Simulation summary

Compound  Case  Method  Remark  Initial-state Ga 1s core-level binding energy shift relative to the Ga average in the defect-free film [eV]  Initial-state contribution to the Ga 1s binding energy shift, referenced to the same atom with no defect present [eV]
amorphous 1:4:1 indium-gallium-zinc oxide  Ga atom (with a share of the trapped electrons; neighbours O at 1.94, 2.01, 2.06 and 2.10 Å; nearest metal Ga at 2.44 Å; 1.48 Å from the defect) at an O vacancy holding one H (charge -1; as H on metal; the missing O was bonded to 3 Ga; nearest metals Ga at 1.5 Å, Ga at 1.6 Å, Ga at 2.1 Å, Ga at 2.7 Å and Ga at 3.4 Å)  DFT-r2SCAN  not checked against measurements; a learned potential made the glass; metals trap two of the electrons, and in HSE06 such forms are almost never as stable as charge +1; without the cell's charged background, about 0.2 eV higher per unit of positive charge; with the core hole its sign may differ  -0.24  0.10